At the derived from HSE06, and from the study of doping limits (r²SCAN+rVV10, against HSE06's band edges) level, monoclinic ZnInGeAs3 in Cm, No. 8 shows a Fermi energy range ΔE_F between the two doping limits of 0.81 eV.

At the derived from HSE06, and from the study of doping limits (r²SCAN+rVV10, against HSE06's band edges) level, orthorhombic NaAlGeSe4 in I222, No. 23 shows a Fermi energy range ΔE_F between the two doping limits of 0.79 eV.

At the derived from HSE06, and from the study of doping limits (r²SCAN, against HSE06's band edges) level, orthorhombic Zn2AlSiPSe4 in C222, No. 21 shows a Fermi energy range ΔE_F between the two doping limits of 0.91 eV.

According to derived from HSE06, and from the study of doping limits (r²SCAN+rVV10, against HSE06's band edges), orthorhombic SrSmSbS4 in Pnma, No. 62 has a Fermi energy range ΔE_F between the two doping limits of 0.72 eV.

According to derived from HSE06, and from the study of doping limits (r²SCAN+rVV10, against HSE06's band edges), orthorhombic Li4MgSiTe4I2 in C222, No. 21 has a Fermi energy range ΔE_F between the two doping limits of 0.86 eV.

According to derived from HSE06, and from the study of doping limits (r²SCAN+rVV10, against HSE06's band edges), monoclinic CaSb3S3Br5 in Pm, No. 6 has a Fermi energy range ΔE_F between the two doping limits of 0.32 eV.

According to derived from HSE06, and from the study of doping limits (r²SCAN+rVV10, against HSE06's band edges), LiCd2Al5Te10 in P1 has a Fermi energy range ΔE_F between the two doping limits of 0.79 eV.

According to derived from HSE06, and from the study of doping limits (r²SCAN, against HSE06's band edges), monoclinic MgAl2SnP4 in Pc, No. 7 has a Fermi energy range ΔE_F between the two doping limits of 0.70 eV.